Simulation summary

Crystal  Symmetry  System  Functional  Remark  Defect formation energy [eV]
Cs2V5O13  I4mm  neutral Ne interstitial, 40-atom cell, from the pure elements  r²SCAN+D3(BJ)-ATM  doubtful: it includes the strain energy of another functional's geometry  -0.07
Y8CSe3S4  R-3m  neutral C-on-S antisite (site 2 of 2), 32-atom cell, from the pure elements  LDA  doubtful: it includes the strain energy of another functional's geometry  3.56
tetragonal Zr₄PtAg  P4/mmm, No. 123  neutral Pt on the Ag site (Pt(Ag)), 24-atom cell, from the pure elements  GGA-PBEsol  -  -1.66
tetragonal Y₂Pt₂Pd₄B  I4/mmm, No. 139  neutral H interstitial (Hᵢ), 36-atom cell, from the pure elements  rMS-RPBEl  doubtful: it includes the strain energy of another functional's geometry  0.92
orthorhombic LaPd₄Zn  Cmmm, No. 65  neutral missing Zn atom (v(Zn)), 36-atom cell, from the pure elements  PET-OMat-S (machine-learned potential)  -  2.08
Mo3RuFe8  P3m1  neutral Fe vacancy (site 4 of 4), 36-atom cell, from the pure elements  MACE-MPA-0 (machine-learned potential)  -  1.53
CaZnSn  F-43m  neutral Zn vacancy, 24-atom cell, from the pure elements  LDA  doubtful: it includes the strain energy of another functional's geometry  0.66
Zr3TiN4  P-1  neutral Ti vacancy, 32-atom cell, from the pure elements  GGA-PBEsol  doubtful: it relaxed to a cell whose proportions differ from the given one's by over 8%  3.18
tetragonal ordered In₀.₂Ga₀.₄Al₀.₄N  I4mm, No. 107  neutral Al on the Ga site (Al(Ga)) (6-fold site), 50-atom cell, from the pure elements  HSE06  doubtful: it includes the strain energy of another functional's geometry  -2.50
monoclinic Ti₈C₄O₃  C2/m, No. 12  neutral native C interstitial (Cᵢ), 30-atom cell, from the pure elements  MACE-MPA-0 (machine-learned potential)  -  -1.69
Ca2RhPt3Si4  P-4m2  neutral Ca-on-Pt antisite (4-fold site), 40-atom cell, from the pure elements  r²SCAN  -  3.62
trigonal ordered Ga₀.₂₅Al₀.₇₅P₀.₅As₀.₅  P3m1, No. 156  neutral As on the P site (As(P)) (next to 4 Al), 32-atom cell, from the pure elements  r²SCAN+D4  -  0.24
monoclinic Y₄BiAsTe₂  P2/m, No. 10  neutral missing Bi atom (v(Bi)), 32-atom cell, from the pure elements  r²SCAN  -  3.09
hexagonal Ca₅Mg  P6̄2m, No. 189  neutral native Mg interstitial (Mgᵢ), 36-atom cell, Ca-rich  r²SCAN+D3(BJ)-ATM  doubtful: it includes the strain energy of another functional's geometry  0.79
tetragonal YRhAl₅  P4/mmm, No. 123  neutral He interstitial (Heᵢ), 56-atom cell, from the pure elements  r²SCAN+rVV10+SOC  -  1.33
tetragonal LaHf₂Pd₉  P4/mmm, No. 123  neutral Hf on the Pd site (Hf(Pd)) (site 3 of 4), 24-atom cell, from the pure elements  GGA-PBEsol  -  2.35